First-principles data

Q: What does r2SCAN+rVV10 give for monoclinic C₈H₈CdN₆S₂ (space group P2₁/c)?
A: The C46 is 0.2 GPa.